Simulation summary

Q: What does r²SCAN give for Ni3La2Ge (space group P-6m2)?
A: The C11 is 145 GPa, the C12 is 92.6 GPa, the C13 is 59.8 GPa, the C33 is 124 GPa and the C44 is 28.5 GPa.

Q: What does r2SCAN+rVV10 give for Ag3LaCl6 (space group R-3)?
A: The effective mass of holes in the a–b plane is 6.1 mₑ and the c-axis hole mass mh,c is 12 mₑ.

Q: What does r2SCAN+rVV10 give for Ra2PI (space group R-3m)?
A: The phosphorus 3p occupation number per atom is 5.0, the occupied P 3p band centre relative to the VBM is -0.36 eV, the iodine 5p occupation number per atom is 5.8 and the occupied I 5p band centre relative to the VBM is -3.50 eV.

Q: What does r2SCAN+rVV10 give for C8H9NO2S (space group P-1)?
A: The N-site Vzz is 3.18 ×10²¹ V/m², the (Vxx − Vyy)/Vzz at the N site is 0.13, the magnitude of CQ(N) is 1.57 MHz, the highest N NQR frequency is 1.23 MHz, the S-site Vzz is -23.1 ×10²¹ V/m² and the (Vxx − Vyy)/Vzz at the S site is 0.79.

Task: estimate the r²SCAN result for RhIn3Na3O8 (space group R-3m).
Answer: effective mass of holes in the a–b plane 5.6 mₑ

Task: estimate the r²SCAN result for GaPt2ScSr (space group I-4m2).
Answer: color coordinate L* 72, a* (CIELAB colour) -6, b* 8 and C* 10

Q: What does r²SCAN give for ZrTi2Co (space group Pnma)?
A: The interband ε2 at 0.5 eV is 77, the interband ε2 at 0.75 eV is 53, the interband ε2 at 1 eV is 41, the interband ε2 at 1.25 eV is 33, the interband ε2 at 1.5 eV is 30 and the interband ε2 at 2 eV is 29.

Task: estimate the r2SCAN+rVV10 result for PuPa3Rb4Se8 (space group R-3m).
Answer: absolute value of the spin moment μS at the Pu site (SOC included) 4.89 Bohr magnetons and total spin moment M_spin with spin–orbit coupling (SOC) 1.80 μB per formula unit

Task: estimate the r2SCAN+rVV10 result for ThKRbBr6 (space group P-31c).
Answer: calculated minimum direct band gap 4.50 eV and calculated Eg^SOC 4.38 eV

Task: estimate the r²SCAN result for nickel trialuminide (space group Cmcm).
Answer: average Ni Bader charge -3.80 e and average Al Bader charge 1.27 e

Q: What does r²SCAN give for AlTb (space group Pbcm)?
A: The NN Al–Al separation is 2.72 Å and the shortest Tb–Al bond length is 3.07 Å.

Q: What does r²SCAN give for potassium hexafluorobismuthate(V) (space group Ia-3)?
A: The potassium 3p occupation number per atom is 6.0, the occupied K 3p band centre relative to the VBM is -8.39 eV, the bismuth 6s occupation number per atom is 0.9, the occupied Bi 6s band centre relative to the VBM is -7.21 eV, the bismuth 6p occupation number per atom is 0.8 and the occupied Bi 6p band centre relative to the VBM is -2.85 eV.

Task: estimate the r2SCAN+rVV10 result for PbLa3I3 (space group I4132).
Answer: mean atoms-in-molecules (AIM) basin volume for Pb 45.3 Å^3, mean atoms-in-molecules (AIM) basin volume for La 26.1 Å^3 and mean atoms-in-molecules (AIM) basin volume for I 48.5 Å^3

Q: What does r²SCAN give for Li2Cu5Si4O14 (space group P-1)?
A: The C11 is 147 GPa, the C12 is 60.1 GPa, the C13 is 47.2 GPa, the C22 is 139 GPa, the C23 is 73.6 GPa and the C33 is 220 GPa.

Task: estimate the r2SCAN+rVV10 result for Hg3SiS2F6 (space group P-3m1) (remark: elastically unstable).
Answer: C11 96.4 GPa, C12 54.2 GPa, C13 15.3 GPa, C33 35.0 GPa, C44 -5.4 GPa and C14 4.0 GPa

Task: estimate the r2SCAN+rVV10 result for ordered Ba3Sb1.5P0.5 (space group P2_1/c).
Answer: G 9.6 GPa, E 25.8 GPa, Poisson's ratio 0.34, crystal density 4.51 g/cm^3, K 25.0 GPa and universal elastic anisotropy index 0.85